DFT results

compound	case	method	remark	result
polar o-HfO2 with 6.25% of the cations replaced by Gd and 1.56% of the O sites left vacant as compensation	(111) film with ε_xx = ε_yy = -3% in the film plane, one quasirandom Hf30Gd2O63 supercell, monodomain, index 1 for the long axis, index 3 for the polarization direction relative to fluorite	DFT (LDA)	not checked against measurements	e33 -2.29 C/m2; e31 -0.60 C/m2; e32 -1.64 C/m2; e15 0.02 C/m2; e24 0.87 C/m2
wurtzite AlN with Yb on 16.7% of the cation sites	stress-free, one quasi-random Al40Yb8N48 cell, single domain	hybrid DFT (HSE06)	not checked against measurements	e33 1.88 C/m2; e31 -0.72 C/m2; e15 -0.33 C/m2; effective piezoelectric stress coefficient e31,f of a clamped film -1.52 C/m2